When SrAu2Si2 [I4/mmm] is calculated with DFT-HSE06 (remark: doubtful; without LO-TO splitting), the highest zone-center phonon frequency is 394 cm⁻¹.
When tetragonal Ti₄Ag [I4/mmm, No. 139] is calculated with DFT-PBEsol (remark: without LO-TO splitting), the highest zone-center phonon frequency is 259 cm⁻¹.
When Bi3SbSe2Te4 [R3m] (+1.5% uniaxial strain along [1-100], other dimensions held) is calculated with r2SCAN+D3(BJ) (remark: without LO-TO splitting), the highest zone-center phonon frequency is 172 cm⁻¹.
We ran DFT (LDA) on tetragonal GeSe₂ [I4/mcm, No. 140] (remark: doubtful: differences from other cells or methods may come from unequal k-meshes, smearings or other settings; without LO-TO splitting) and found that its highest zone-center phonon frequency is 244 cm⁻¹.
When trigonal Mg₂Hg₂Se₃Te [P3m1, No. 156] (+2% biaxial strain in the (0001) plane) is calculated with SevenNet-l3i5+D3(BJ) (machine-learned potential) (remark: without LO-TO splitting), the highest zone-center phonon frequency is 282 cm⁻¹.
We ran DFT-HSE06 on tetragonal Sn₃Ge₂Si [I4̄m2, No. 119] (remark: without LO-TO splitting) and found that its highest zone-center phonon frequency is 346 cm⁻¹.
When FeO4 [I-42m] (at 6 GPa) is calculated with PET-OMat-S+D3(BJ) (machine-learned potential) (remark: without LO-TO splitting), the highest zone-center phonon frequency is 811 cm⁻¹.
We ran MACE-MPA-0 (machine-learned potential) on orthorhombic Sc₂GaP [Cmcm, No. 63] (remark: without LO-TO splitting) and found that its highest zone-center phonon frequency is 357 cm⁻¹.